Simulation summary

At the r2SCAN ΔSCF on r2SCAN+rVV10 geometries level, a surface Zn atom (bonded to 3 O, and to N of the adsorbate; 1.3 Å below the adsorbate-free surface's top heavy atom; one of 3 alike) beside the adsorbed product of the step OH* + N2H4 → NHNH2* + H2O on hydroxylated wurtzite ZnO(0001) surface with 5.6 OH per nm² in bridge sites (adsorbed at an areal density of 0.92/nm²) (remark: the slab has an unscreened polarization field; the slab's own field lowers the top's lines by roughly 0.2 eV against the substrate's; its calibration, in a metal, may not carry over; the product may have lower forms) shows a Zn 2p3/2 binding energy (referenced to the vacuum level of the adsorbate-free surface, calibrated to one measured line) of 1024.23 eV.